At the HSE06@PBE level, a 2D sheet of ordered InTe0.5Se0.5 (ε_biax = +2% in plane) shows a calculated band gap Eg of 1.47 eV.
In experiments on Mg2Sn (C1, Fm-3m) at ambient pressure, the band gap is 0.33 eV. According to PW91, antifluorite Mg2Sn [Fm-3m] (at 2 GPa) has a calculated band gap Eg of 0.00 eV.
At the DFT (PBEsol) level, TaWMoC3 [P3m1] shows a calculated band gap Eg of 0.00 eV.
Experimentally, AgZn (phase not stated) has a band gap of 0 eV (metallic, no gap). According to LDA+SOC, β′-AgZn [Pm-3m] has a calculated band gap Eg of 0.00 eV.
At the optB88-vdW level, TiSi2O6 [C222] shows a calculated band gap Eg of 4.09 eV.
According to DFT (PBEsol), InBiS2 [P3m1] has a calculated band gap Eg of 1.04 eV.
According to DFT-LDA, WSn3S8 [Imm2] has a calculated band gap Eg of 0.00 eV.
As measured, LiNbO3 (trigonal, R3c) at ambient pressure has a band gap of 4.2 eV (single crystal). At the HSE06@PBE level, paraelectric LiNbO3 [R-3c] (at 4 gigapascals) shows a calculated band gap Eg of 4.60 eV.